Ni₁₆Mg₆As₇ (space group Fm3̄m); r²SCAN; bulk elastic modulus: 151 GPa
BaCaSi (space group Pnma); r²SCAN; shear modulus G: 20 GPa; elastic modulus: 51 GPa